Q: What does r2SCAN+rVV10, Reuss's bound at 300 K give for K3Na3Bi2 (space group P-4m2)?
A: The vdW-corrected r2SCAN Reuss bound on the bulk modulus at T = 300 K is 15.6 GPa.

Q: What does r2SCAN+rVV10, Reuss's bound at 300 K give for InAl4N5 (space group P21)?
A: The vdW-corrected r2SCAN Reuss bound on the bulk modulus at T = 300 K is 191.8 GPa.